DFT results

[DFT (PBEsol)] NbCrPt6 (P4/mmm), neutral O interstitial, 32-atom cell, from the pure elements: formation energy = 1.55 eV
[DFT (r2SCAN)] stannite Cu2HgGeS4, Ti incorporated on the Hg sublattice (Ti(Hg)), on 1 of 5 sublattice sites: substitution energy = -1.65 eV